Calculated properties

Crystal	Space group	System	Theory	Remark	Result
cubic Laves phase YbRh2	-	point defect Ir_Rh, 1 out of 16	DFT-r2SCAN	4f moments left out	DOS within ~0.4 eV of E_F 0.877 states/eV per atom; spin polarisation in the vicinity of the Fermi level -9.99 %; largest local spin magnetic moment μ_spin 0.193 Bohr magnetons
Ti3W3Al2C4	P3m1	point defect Mo_Ti (site 3 of 3), dopant: Mo, 11.1%	r²SCAN+SOC	-	DOS within ~0.4 eV of E_F 0.431 states/eV per atom
HfZrAg	P4/nmm	point defect V_Zr^×, supercell of 24 atoms	WC	-	DOS within ~0.4 eV of E_F 0.970 states/eV per atom
MgLa2Sn8	Cmmm	-	DFT-HSE06	-	DOS within ~0.4 eV of E_F 0.443 states/eV per atom
MoReSe4	Pmmn	-	r²SCAN+SOC	-	DOS within ~0.4 eV of E_F 0.402 states/eV per atom
La2ScIr4Ga3	C222	point defect Ba_La, 1 out of 6	MS0	-	DOS within ~0.4 eV of E_F 0.508 states/eV per atom
TaNb14Rh	P4/mmm	-	vdW-DF2	-	DOS within ~0.4 eV of E_F 1.166 states/eV per atom
Nb3In	P4/mmm	-	DFT-r2SCAN	-	DOS within ~0.4 eV of E_F 0.612 states/eV per atom; G_VRH 61.75 GPa; Young's modulus (Voigt–Reuss–Hill average) 162.8 GPa; elastic modulus C11 232.8 GPa; elastic modulus C12 125.8 GPa; elastic modulus C13 110.6 GPa